An N atom (in H5NSi3; bonded to 3 Si, and to Co of the surface) of reacted trisilylamine (split into H8NSi3 (on Co) and H (on Co)) on pristine Co(0001) (surface concentration Γ = 1.19 nm⁻²) was studied in PBEsol ΔSCF on r2SCAN+rVV10 geometries (remark: its lab check passed, but had no case like this; other products may be lower), where its core-level N 1s binding energy (from the Fermi level, calibrated to one measured line) equals 397.39 eV.